Computed values

Neutral interstitial yttrium (Yᵢ) in Y₃RhSi₃ (P1̄, triclinic) (28-atom cell, from the pure elements) was studied in PBEsol, where its defect formation energy equals 3.99 eV.